Simulation summary

Formula  Space group  System  Functional  Result
As2 La1 Ti1  R-3m, no. 166  -  r2SCAN meta-GGA  bulk resistivity × MFP, basal plane 18.08 10⁻¹⁶ Ω m²; ρ × λ parallel to the c axis 14.76 10⁻¹⁶ Ω m²
Ru1 Ta2  I4/mmm, no. 139  -  GGA-PBEsol  bulk resistivity × MFP, basal plane 6.997 10⁻¹⁶ Ω m²; ρ × λ parallel to the c axis 10.93 10⁻¹⁶ Ω m²
delta′-NbN  P63/mmc  +0.8% uniaxial strain along [0001]  GGA-PBEsol  bulk resistivity × MFP, basal plane 25.11 10⁻¹⁶ Ω m²; ρ × λ parallel to the c axis 17.25 10⁻¹⁶ Ω m²; energy relative to the unstrained structure 1.191 meV/atom; uniaxial stress (+ tensile, − compressive) 4.566 GPa
Ga1 Y2 Zn1  P4/mmm, no. 123  -  r2SCAN meta-GGA  bulk resistivity × MFP, basal plane 16.10 10⁻¹⁶ Ω m²; ρ × λ parallel to the c axis 23.45 10⁻¹⁶ Ω m²
Ir1 V1  I41/amd, no. 141  -  GGA-PBEsol  bulk resistivity × MFP, basal plane 8.305 10⁻¹⁶ Ω m²; ρ × λ parallel to the c axis 6.662 10⁻¹⁶ Ω m²
ZrAuIn  P63mc  -  GGA-PBEsol  bulk resistivity × MFP, basal plane 36.67 10⁻¹⁶ Ω m²; ρ × λ parallel to the c axis 34.34 10⁻¹⁶ Ω m²; Hill-averaged Poisson ratio 0.292; longitudinal acoustic velocity (polycrystalline average) 4.112 km s⁻¹; vt (polycrystal) 2.227 km s⁻¹; Debye temperature from elastic wave velocities 270.7 K
Pd2AgGa  P4/mmm  -  r2SCAN+rVV10  bulk resistivity × MFP, basal plane 12.20 10⁻¹⁶ Ω m²; ρ × λ parallel to the c axis 9.507 10⁻¹⁶ Ω m²
Au2 Nb1  I4/mmm, no. 139  -  r2SCAN meta-GGA  bulk resistivity × MFP, basal plane 13.16 10⁻¹⁶ Ω m²; ρ × λ parallel to the c axis 13.35 10⁻¹⁶ Ω m²
As2 Ga1 In1  R-3m, no. 166  -  r2SCAN meta-GGA  bulk resistivity × MFP, basal plane 8.526 10⁻¹⁶ Ω m²; ρ × λ parallel to the c axis 9.014 10⁻¹⁶ Ω m²
In1 Ti1  P4/mmm, no. 123  -  r2SCAN+SOC  bulk resistivity × MFP, basal plane 10.86 10⁻¹⁶ Ω m²; ρ × λ parallel to the c axis 16.33 10⁻¹⁶ Ω m²
SrZnGaGe2  I-4m2  -  GGA-PBEsol  bulk resistivity × MFP, basal plane 14.30 10⁻¹⁶ Ω m²; ρ × λ parallel to the c axis 29.72 10⁻¹⁶ Ω m²; Hill-averaged Poisson ratio 0.391
Ag1 Al3 Ti1  P3m1, no. 156  -  GGA-PBEsol  bulk resistivity × MFP, basal plane 15.86 10⁻¹⁶ Ω m²; ρ × λ parallel to the c axis 8.456 10⁻¹⁶ Ω m²; Hill-averaged Poisson ratio 0.322; longitudinal acoustic velocity (polycrystalline average) 5.743 km s⁻¹; vt (polycrystal) 2.940 km s⁻¹; Debye temperature from elastic wave velocities 375.6 K
Ir2 Rh1  I4/mmm, no. 139  constrained to the RhCu2 lattice  GGA-PBEsol  bulk resistivity × MFP, basal plane 3.376 10⁻¹⁶ Ω m²; ρ × λ parallel to the c axis 4.406 10⁻¹⁶ Ω m²
Al1 Ba1 Si2 Zn1  I-4m2, no. 119  -  GGA-PBEsol  bulk resistivity × MFP, basal plane 17.95 10⁻¹⁶ Ω m²; ρ × λ parallel to the c axis 10.46 10⁻¹⁶ Ω m²; Hill-averaged Poisson ratio 0.303; longitudinal acoustic velocity (polycrystalline average) 4.791 km s⁻¹; vt (polycrystal) 2.546 km s⁻¹; Debye temperature from elastic wave velocities 310.7 K
Be2 Ta1  P6/mmm, no. 191  constrained to the Be2Zr lattice  GGA-PBEsol  bulk resistivity × MFP, basal plane 19.56 10⁻¹⁶ Ω m²; ρ × λ parallel to the c axis 7.564 10⁻¹⁶ Ω m²
Al2 Cu1 Rh3  P4/mmm, no. 123  -  GGA-PBEsol  bulk resistivity × MFP, basal plane 9.508 10⁻¹⁶ Ω m²; ρ × λ parallel to the c axis 16.26 10⁻¹⁶ Ω m²; Hill-averaged Poisson ratio 0.295; longitudinal acoustic velocity (polycrystalline average) 6.176 km s⁻¹; vt (polycrystal) 3.328 km s⁻¹; Debye temperature from elastic wave velocities 471.3 K